Computed values

- amorphous Ge48Sb17Se27S8: r²SCAN with HSE06's shift (remark: a learned potential made the glass) refractive index at 1550 nm 4.334
- Sb–Te glass (54 at.% Sb and 46 at.% Te): r²SCAN with HSE06's shift (remark: a learned potential made the glass) refractive index at 1550 nm 5.576
- Ge–Te–Se glass (19 at.% Ge, 46 at.% Te and 35 at.% Se): r²SCAN with HSE06's shift (remark: a learned potential made the glass) refractive index at 1550 nm 3.370
- silver-selenium glass (20 at.% Ag and 80 at.% Se): r²SCAN with HSE06's shift (remark: a learned potential made the glass) refractive index at 1550 nm 3.518
- Si–Se glass (46 at.% Si and 54 at.% Se): r²SCAN with HSE06's shift (remark: a learned potential made the glass) refractive index at 1550 nm 2.437
- Si–Sb–Te glass (38 at.% Si, 30 at.% Sb and 32 at.% Te): r²SCAN with HSE06's shift (remark: a learned potential made the glass) refractive index at 1550 nm 4.406
- Ga–Ge–Se glass (20 at.% Ga, 44 at.% Ge and 36 at.% Se): r²SCAN with HSE06's shift (remark: a learned potential made the glass) refractive index at 1550 nm 4.036
- Si–As–Te–Se glass (6 at.% Si, 5 at.% As, 10 at.% Te and 79 at.% Se): r²SCAN with HSE06's shift (remark: a learned potential made the glass) refractive index at 1550 nm 2.818
- Ga–As–S glass (19 at.% Ga, 21 at.% As and 60 at.% S): r²SCAN with HSE06's shift (remark: a learned potential made the glass) refractive index at 1550 nm 2.397
- amorphous As31Ag15Se54: r²SCAN with HSE06's shift (remark: a learned potential made the glass) refractive index at 1550 nm 3.250
- Ag–Si–Se glass (21 at.% Ag, 25 at.% Si and 54 at.% Se): r²SCAN with HSE06's shift (remark: a learned potential made the glass) refractive index at 1550 nm 2.566
- In–Ge–Te glass (13 at.% In, 16 at.% Ge and 71 at.% Te): r²SCAN with HSE06's shift (remark: a learned potential made the glass) refractive index at 1550 nm 4.452
- As–S glass (26 at.% As and 74 at.% S): r²SCAN with HSE06's shift (remark: a learned potential made the glass) refractive index at 1550 nm 2.365
- Ge–As–Sb–Te glass (31 at.% Ge, 25 at.% As, 13 at.% Sb and 31 at.% Te): r²SCAN with HSE06's shift (remark: a learned potential made the glass) refractive index at 1550 nm 4.887
- amorphous Sb48Te29Se23: r²SCAN with HSE06's shift (remark: a learned potential made the glass) refractive index at 1550 nm 4.707
- Ge–As–Se glass (37 at.% Ge, 20 at.% As and 43 at.% Se): r²SCAN with HSE06's shift (remark: a learned potential made the glass) refractive index at 1550 nm 3.349
- Ge–Sb–Se glass (25 at.% Ge, 37 at.% Sb and 38 at.% Se): r²SCAN with HSE06's shift (remark: a learned potential made the glass) refractive index at 1550 nm 4.429
- Ge–Te–Se glass (40 at.% Ge, 42 at.% Te and 18 at.% Se): r²SCAN with HSE06's shift (remark: a learned potential made the glass) refractive index at 1550 nm 4.121
- Ge–Se–S glass (40 at.% Ge, 24 at.% Se and 36 at.% S): r²SCAN with HSE06's shift (remark: a learned potential made the glass) refractive index at 1550 nm 2.601
- Ge–Sb–Te glass (12 at.% Ge, 54 at.% Sb and 34 at.% Te): r²SCAN with HSE06's shift (remark: a learned potential made the glass) refractive index at 1550 nm 5.911
- Ge–Si–Sb–Te glass (36 at.% Ge, 17 at.% Si, 16 at.% Sb and 31 at.% Te): r²SCAN with HSE06's shift (remark: a learned potential made the glass) refractive index at 1550 nm 4.538
- Ge–Te glass (11 at.% Ge and 89 at.% Te): r²SCAN with HSE06's shift (remark: a learned potential made the glass) refractive index at 1550 nm 4.910
- Ga–Ge–Sb–Se glass (24 at.% Ga, 5 at.% Ge, 5 at.% Sb and 66 at.% Se): r²SCAN with HSE06's shift (remark: a learned potential made the glass) refractive index at 1550 nm 2.682
- Ge–Sb–Te–Se glass (25 at.% Ge, 17 at.% Sb, 14 at.% Te and 44 at.% Se): r²SCAN with HSE06's shift (remark: a learned potential made the glass) refractive index at 1550 nm 3.353
- Sb–Se glass (47 at.% Sb and 53 at.% Se): r²SCAN with HSE06's shift (remark: a learned potential made the glass) refractive index at 1550 nm 3.583
- amorphous As7Se93: r²SCAN with HSE06's shift (remark: a learned potential made the glass) refractive index at 1550 nm 2.621